DFT results

crystal & case & functional & remark & result \\
\hline
the reaction CH3OH* → CH3O* + H* on Mo(110) & - & optB88-vdW//rev-vdW-DF2 & the same calculation in rev-vdW-DF2 missed its lab check & activation barrier from the adsorbed reactant 0.28 eV; energy of the transition state relative to the gas-phase reactant -0.59 eV \\
unsupported 5-cation-layer Hf$_{0.5}$Zr$_{0.5}$O$_2$ (101) slab cleaved from the tetragonal P42/nmc phase & planes indexed in a 3.6 × 3.6 × 5.2 Å lattice, alternating hafnium and zirconium planes, oxygen adatoms bound as peroxide at 4 per 45 Å² on each face & r2SCAN+rVV10 & not checked against measurements; it may have no barrier to the lower form; only metastable & mean bond length in cation layer 1 (counted from the face with the higher vacuum level) 2.149 Å; mean bond length in cation layer 2 (counted from the face with the higher vacuum level) 2.140 Å; mean bond length in cation layer 3 (counted from the face with the higher vacuum level) 2.137 Å; mean bond length in cation layer 4 (counted from the face with the higher vacuum level) 2.118 Å; mean bond length in cation layer 5 (counted from the face with the higher vacuum level) 2.147 Å \\
elementary step NH$_2$* + O* → NH* + OH* on W(110) & - & harmonic transition-state theory on r2SCAN+rVV10//rev-vdW-DF2 & the same calculation in rev-vdW-DF2 missed its lab check on barriers & log10 of the forward rate constant in s⁻¹ (200 °C, per site at unit coverages) 2.7; log10 of the forward rate constant in s⁻¹ (300 °C, per site at unit coverages) 4.5; log10 of the forward rate constant in s⁻¹ (400 °C, per site at unit coverages) 5.8; log10 of the backward rate constant in s⁻¹ (300 °C, per site at unit coverages) 6.1 \\
single gas-phase pair of neutral Cl and Ar atoms & lowest-energy state found, classical scattering from the repulsive branch, as a function of c.m. collision energy & scalar-relativistic MP2 & not checked against measurements & momentum-transfer cross section (at 100 eV) 3.44 Å²; momentum-transfer cross section (at 300 eV) 1.99 Å²; momentum-transfer cross section (at 1000 eV) 0.860 Å² \\